DFT results

Task: estimate the DD-PBE0 on HSE06 geometries result for a pair made of a substitutional Al impurity and a substitutional In impurity in diamond cubic elemental silicon (Fd-3m, cubic) (charge -1, spin 1/2, about C3v symmetry, nucleus: Si with 4 Si at 2.34 to 2.36 Å, 6.17 Å from the atom with the most spin, mean of 3 alike) (remark: the isotropic part lacks core polarization).
Answer: isotropic hyperfine interaction with the ²⁹Si nucleus -14.5 MHz and b(²⁹Si) (A∥ = a + 2b) -3.14 MHz

Task: estimate the rev-vdW-DF2//r2SCAN+rVV10 result for the reaction RuO4 → RuO3* + O* at a full inhibitor layer of bis(dimethylamino)dimethylsilane (bound by SiMe2(NMe2)2 → SiC6H17N2* + ½ H2; 1.9 per nm²), less one molecule per cell, on bare ruthenium(0001) (in-plane cell area 1.57 nm²) (remark: not checked against measurements; an unconfirmed saddle).
Answer: ETS − E(separated reactants) -4.99 eV and ΔE‡ shift of the TS level by the inhibitor (inhibited − uninhibited, best site on each) -0.45 eV

Task: estimate the r2SCAN result for a Zn atom (bonded to 4 O; to 3 O without the defect; 2.28 Å from the defect) at interstitial H (charge -1; as a hydroxyl; nearest metals Zn at 2.3 Å, Zn at 2.5 Å, Ga at 2.6 Å, Zn at 2.6 Å and Ga at 2.7 Å) in a-InGaZnO4 (remark: not checked against measurements; a learned potential made the glass; metals trap two of the electrons, and in HSE06 such forms are almost never as stable as charge +1; without the cell's charged background, about 0.2 eV higher per unit of positive charge; with the core hole its sign may differ).
Answer: Zn 1s binding energy shift in the initial-state approximation, relative to the Zn mean in the pristine film -0.44 eV and Zn 1s binding energy shift without final-state effects, relative to the same atom in the absence of the defect -1.25 eV

Q: What does ωB97M-V//PBE0-D3(BJ) give for the gas-phase reaction SiMe3(NC4H8) + H2O → SiMe3(OH) + pyrrolidine (NC4H8: pyrrolidino) (remark: not checked against measurements; the barrier from the reactants' complex may be much higher)?
A: The ΔH^‡ at 298 K for one step, referenced to isolated reactants is 77.1 kJ mol⁻¹, the ΔG‡ (298 K, 1 bar), one step, relative to separated reactants is 126 kJ mol⁻¹, the ΔG‡ (500 K, 1 bar), one step, relative to separated reactants is 160 kJ mol⁻¹ and the ΔG‡ (700 K, 1 bar), one step, relative to separated reactants is 192 kJ mol⁻¹.

Q: What does r2SCAN+rVV10 give for Sn_6 cluster on α-cristobalite SiO2(101) with 4.9 single silanols per nm² (most stable isomer lying flat on the surface) (remark: the flat form isn't level)?
A: The shortest Sn-Sn bond length in the cluster is 2.79 Å, the d_min(O_surf) is 2.54 Å, the Q_Bader of the cluster is 0.19 e, the ms of the cluster (Hirshfeld, net) is 0.0 μ_B and the cluster–support adhesion energy, E_adh (gas-phase cluster fixed in the adsorbed geometry as reference, positive for binding) is 0.99 eV.

Task: estimate the r2SCAN result for ruthenium monoaluminide (Pm-3m, cubic) (relaxed [100] tensile loading at a fixed hydrostatic pressure of −2 GPa, stress and strain measured from equilibrium at that pressure).
Answer: lateral strain ε_lat normal to the plane containing the load axis and [010] at 15% longitudinal tensile strain -3.9 %, lateral strain ε_lat normal to the plane containing the load axis and [010] at 16.4% longitudinal tensile strain -4.3 %, lateral strain ε_lat normal to the plane containing the load axis and [010] at 17.5% longitudinal tensile strain -4.7 %, lateral strain ε_lat normal to the plane containing the load axis and [010] at 18.1% longitudinal tensile strain -4.9 %, lateral strain ε_lat normal to the plane containing the load axis and [010] at 18.8% longitudinal tensile strain -5.2 % and lateral strain ε_lat normal to the plane containing the load axis and [010] at 20% longitudinal tensile strain -5.7 %

Task: estimate the PBEsol ΔSCF on r2SCAN+rVV10 geometries result for a Ru atom (in C7H9Ru; bonded to 5 C, and to 3 O and Hf of the surface) of the adsorbed product of the step O-H* + Ru(EtCp)(dmpd) → O-Ru(EtCp)* + Hdmpd (dmpd = 2,4-dimethylpentadienyl) on OH-terminated m-HfO2(-111) (terminal OH: 2.3 nm⁻², bridging OH: 2.3 nm⁻²) (coverage 0.76 × 10¹⁴ cm⁻²) (remark: not checked against measurements; the product may have lower forms; less sure for a transition metal in a compound).
Answer: core-level Ru 3d5/2 binding-energy shift (relative to Ru bonded to 10 C in gaseous Ru(EtCp)(dmpd)) 0.12 eV

Q: What does r2SCAN on r2SCAN+rVV10 geometries give for the reaction C=C + H2O → C(OH)-CH of one molecule with one C=C bond in hydrogenated amorphous carbon (a-C:H) with 36% H (modelled as C96H54) (at one 1.37 Å bond picked for a low product, with the attacked C bonded to 1 H and 2 C, and the double bond's other C to 3 C at angles of 108° and 127° to the bond) (remark: not checked against measurements; the glass is a bond-switching model)?
A: The pre-reaction complex (PRC) formation energy from the free gas molecule and the empty glass host is -0.20 eV.

Q: What does rev-vdW-DF2 give for MoF2 adsorbed on Mo(110) precovered with 6.2 O per nm² (1.12 nm² cell) (remark: this method missed its lab check on clean surfaces; the layer rearranges into a higher form than its reference, and a lower one may exist)?
A: The energy of formation from Mo(s), HF(g) and H2(g) is -0.95 eV and the coverage-induced change in adsorption energy from the clean surface (positive if weaker) is 0.97 eV.

Q: What does r2SCAN+rVV10 give for Er-doped wurtzite GaN with Er on 8.33% of cation sites (no applied stress, one SQS realization with cell contents Ga44Er4N48) (remark: not checked against measurements)?
A: The √(C33^D/ρ) is 7.32 km s⁻¹.

Task: estimate the RPBE//r2SCAN+rVV10 result for the reaction AlI2* + F* → Al vacancy + AlFI2(g) at a top Al atom (originally bonded to 4 F and 2 O) on a-AlOF (for a reconstructed variant of the surface, lateral cell area 1.39 nm²) (remark: not checked against measurements; a state may be metastable; one site of one small amorphous model).
Answer: desorption energy (E_des) of the etch product 1.96 eV

Q: What does HSE06 give for Y-doped wurtzite AlN with Y on 16.7% of cation sites (no applied stress, one SQS realization with cell contents Al40Y8N48)?
A: The √(C33^D/ρ) is 9.26 km s⁻¹.

Q: What does PBEsol on rescaled r2SCAN geometries give for a free-standing [100] NW (diameter 1.29 nm) of nickel monoaluminide (Pm-3m, cubic) (Al16Ni16 per period, 32 atoms in total)?
A: The electronic density of states at the Fermi energy, N(EF) is 0.493 states/(eV atom).

Q: What does optB88-vdW//rev-vdW-DF2 give for the reaction CH2CHCH2O* + O* → CH2CHCHO* + OH* on the Rh(111) surface (remark: the same calculation in rev-vdW-DF2 missed its lab check)?
A: The reaction barrier referenced to the separately adsorbed reactants is 1.26 eV.

Task: estimate the optB88-vdW//r2SCAN+rVV10 result for bis(ethylcyclopentadienyl)ruthenium adsorbed on a full inhibitor layer of bis(dimethylamino)dimethylsilane (bound by SiMe2(NMe2)2 → SiC4H12N* + C2H6N*; 1.1 per nm²), less one molecule per cell, on clean TiN(100) surface (in-plane cell area 1.78 nm²) (remark: not checked against measurements).
Answer: molecular adsorption energy (negative if bound) -1.21 eV

Q: What does scalar-relativistic ωB97M-V give for an isolated Ga⁰–Sr⁰ atom pair (b = 0 trajectory on the lowest electronic state found, as a function of relative translational energy) (remark: not checked against measurements)?
A: The minimum interatomic separation R_min in a collision at 1000 eV is 0.610 Å and the minimum interatomic separation R_min in a collision at 3000 eV is 0.4258 Å.